Simulation summary

GaAl2BSb4 (Amm2) | DFT-PBEsol | Debye temperature ΘD from the average sound velocity: 289.6 K
Ti3MoSi2 (Fmm2), -1% uniaxial strain along [010] | DFT-PBEsol (remark: without LO-TO splitting) | top zone-centre optical mode: 465 cm⁻¹
orthorhombic Ga₃Hf₂Zr (Cmmm) | HISS | lowest ω_opt(Γ) (< 0 if imaginary): 119.9 cm⁻¹
monoclinic C₄HfNbTa₂ (P2/m) | DFT-PBEsol | enthalpy of formation: -0.77 eV/atom
Ta7Pt (I4/mmm), -1% uniaxial strain along [100] | DFT-PBEsol | mean density of states in a window of roughly ±0.2 eV centred on EF: 0.677 states/eV per atom | strain energy Es: 1.322 meV/atom | σ (uniaxial, tension positive): -2.353 GPa
TiMo2TaSi4 (Pmm2) | PET-OMat-S (machine-learned potential) | lowest ω_opt(Γ) (< 0 if imaginary): 56.29 cm⁻¹
monoclinic Ba₃LaO₄ (C2/m), -1.5% biaxial strain parallel to (001) | WC | calculated energy band gap: 0.00 eV
TiWZn4 (P4/mmm) | DFT-PBEsol (remark: without LO-TO splitting) | top zone-centre optical mode: 242 cm⁻¹